r²SCAN ΔSCF on r²SCAN+rVV10 geometries predicts that a surface O atom (bonded to 3 La, and to Zr of the adsorbate; 0.4 Å below the adsorbate-free surface's top heavy atom) beside the adsorbed product of the step O-Zr(C5H5)(NMe2)2* + H2O → O-Zr(C5H5)(NMe2)(OH)* + HNMe2 (earlier: ZrCp(NMe2)3 binds at O-H and loses NMe2 as HNMe2) on hydroxylated h-La2O3(0001) with 10.0 OH nm⁻² (surface coverage 0.83 nm⁻²) (remark: its lab check passed, but had no case like this; one of several forms of this termination; the surface is metastable, as it has a lower form; the substrate's O line converged slowly; the product may have lower forms; a little less sure, as it converged slowly) has an O 1s core-level shift with respect to the substrate line of 0.21 eV and a ΔBE_final(O 1s) vs. substrate peak of 0.24 eV.
PBEsol ΔSCF on r²SCAN geometries predicts that a Hf_{Y} center in cubic Y2O3 (charge -1, on the Y site with 6 O at 2.25 to 2.33 Å, atom: O with 3 Y at 2.19 to 2.27 Å and 1 Hf at 2.76 Å, 2.8 Å from the defect) (remark: such values missed their lab check) has a ΔE_B(O 1s) relative to the perfect crystal of -0.76 eV.
r²SCAN ΔSCF on HSE06 geometries predicts that an O atom (bonded to 3 Hf at 2.01 to 2.14 Å; 2.9 Å from the defect's centre; 2.4 Å into the amorphous HfO2 from the interface) at an O vacancy with added 2 H (charge 0; 0.6 Å into the amorphous HfO2 from the interface) in a stack of a-HfO2/a-SiO2 stack (remark: atoms' shifts narrowly missed their lab check; one small model of the interface; includes a wider rearrangement of the stack) has an O 1s chemical shift relative to the same atom in the absence of the defect of -0.15 eV.
r²SCAN ΔSCF on HSE06 geometries gives an O atom (bonded to 1 Si at 1.64 Å and 2 Zr at 2.13 to 2.23 Å; 4.9 Å from the defect's centre; 0.1 Å into the amorphous ZrO2 from the interface) at an O vacancy (charge +1; spin moment 1 μB; 2.8 Å into the amorphous ZrO2 from the interface) in a stack of a-ZrO2/a-SiO2 stack (remark: atoms' shifts narrowly missed their lab check; one small model of the interface; the mean of any spin-split line; includes a wider rearrangement of the stack; atoms move off their sites) an O 1s binding energy shift relative to the average inside the defect-free amorphous ZrO2 of 1.01 eV.